Computed values

MgSc3Cu2 (space group P4/mmm); HISS+SOC; calculated energy band gap 0.00 eV